Simulation summary

Formula & Space group & System & Method & Remark & Result \\
\hline
rhombohedral hafnium niobium tantalum carbide HfNb$_2$TaC$_4$ & No. 160 & on the lattice of HfNb2VC4 & DFT-r2SCAN & - & nearest-neighbor distance averaged over all atoms 2.211 Å; average Ta-site bond length (6 nearest neighbors) 2.204 Å \\
monoclinic titanium niobium nitride Ti$_2$NbN$_3$ & No. 12 & +2.4% shear strain between [010] and [100] & DFT (LDA) & - & nearest-neighbor distance averaged over all atoms 2.089 Å; min. N–1NN distance 2.060 Å; d$_{max}$ from N to its first coordination shell 2.164 Å \\
trigonal zirconium tantalum tin selenide ZrTaSnSe$_6$ & No. 156 & +1% uniaxial strain along [11-20], other dimensions held & r2SCAN+D3(BJ) & - & nearest-neighbor distance averaged over all atoms 2.661 Å; min. Ta–1NN distance 2.634 Å; d$_{max}$ from Ta to its first coordination shell 2.641 Å \\
Rb6ScAlO6 & Cm & on the lattice of Rb6GaAlO6 & DFT-PBE & - & nearest-neighbor distance averaged over all atoms 2.269 Å; average Sc-site bond length (4 nearest neighbors) 2.002 Å \\
RuCo & R-3m & +1.12% shear strain between [11-20] and [0001] & DFT-PBEsol & not the ground state & nearest-neighbor distance averaged over all atoms 2.533 Å; min. Ru–1NN distance 2.533 Å; d$_{max}$ from Ru to its first coordination shell 2.581 Å \\
monoclinic intermetallic IrRh$_2$Al$_3$ & No. 12 & -3.6% biaxial strain in the (001) plane, other dimensions held & DFT-PBEsol & - & nearest-neighbor distance averaged over all atoms 2.487 Å; min. Rh–1NN distance 2.487 Å; d$_{max}$ from Rh to its first coordination shell 2.555 Å \\
Cu2CoSnS4 & C2 & on the lattice of Cu2CoSnSe4 & DFT-PBE & - & nearest-neighbor distance averaged over all atoms 2.425 Å; average S-site bond length (4 nearest neighbors) 2.471 Å \\
HfGeSi4N8 & Pm & +2.25% uniaxial strain along [010], other dimensions held & DFT-PBEsol & - & nearest-neighbor distance averaged over all atoms 1.770 Å; min. Hf–1NN distance 1.962 Å; d$_{max}$ from Hf to its first coordination shell 2.042 Å \\
tetragonal hafnium zirconium nitride HfZrN$_2$ & No. 123 & +1.6% biaxial strain in the (001) plane, other dimensions held & DFT-PBEsol & - & nearest-neighbor distance averaged over all atoms 2.260 Å; min. N–1NN distance 2.260 Å; d$_{max}$ from N to its first coordination shell 2.298 Å \\
BaCuP & P63/mmc & on the lattice of SrCuP & DFT-PBE & - & nearest-neighbor distance averaged over all atoms 2.659 Å; average Ba-site bond length (12 nearest neighbors) 3.205 Å \\
GeSe & - & nanosheet, +2.25% biaxial strain in its plane & DFT (LDA) & - & nearest-neighbor distance averaged over all atoms 2.544 Å; vertical height h between the lowest and highest atoms 2.725 Å; min. Se–1NN distance 2.544 Å; d$_{max}$ from Se to its first coordination shell 2.604 Å \\
monoclinic zirconium titanium silicide ZrTi$_3$Si$_4$ & No. 6 & +3.6% shear strain between [100] and [010] & DFT-PBE & - & nearest-neighbor distance averaged over all atoms 2.494 Å; min. Zr–1NN distance 2.639 Å; d$_{max}$ from Zr to its first coordination shell 2.874 Å \\
CoNi3Si8 & Cmmm & +4.5% shear strain between [100] and [001] & DFT-PBEsol & - & nearest-neighbor distance averaged over all atoms 2.301 Å; min. Si–1NN distance 2.288 Å; d$_{max}$ from Si to its first coordination shell 2.717 Å \\
monoclinic indium scandium aluminum nitride InScAl$_2$N$_4$ & No. 6 & on the lattice of InGaAl2N4 & DFT-PBEsol & - & nearest-neighbor distance averaged over all atoms 1.914 Å; average Sc-site bond length (4 nearest neighbors) 2.056 Å \\
Hf5C5O2 & C2/m & on the lattice of Hf5N5O2 & DFT-PBE & - & nearest-neighbor distance averaged over all atoms 1.944 Å; average distance from the C site to the atoms in its nearest-neighbour shell 2.136 Å \\
monoclinic magnesium zinc oxide MgZnO$_2$ & No. 8 & +1.5% uniaxial strain along [100], other dimensions held & DFT-PBE & - & nearest-neighbor distance averaged over all atoms 1.998 Å; min. O–1NN distance 1.990 Å; d$_{max}$ from O to its first coordination shell 2.035 Å \\